Calculated properties

Ru(0001), with a quarter layer of O in hcp hollows (2×2), surface Ru atom (bonded to 9 Ru, and to N of the adsorbate; 1.2 Å below the adsorbate-free surface's top heavy atom) beside intact adsorbed N2O, coverage 0.99 per nm² by RPBE ΔSCF on r2SCAN+rVV10 geometries (remark: at best metastable, as a reacted form is lower) → binding energy of the Ru 3d5/2 photoemission line (zero at the Fermi level, calibrated using one measured line) 279.77 eV, Ru 3d5/2 chemical shift referenced to the substrate's own Ru 3d5/2 line -0.23 eV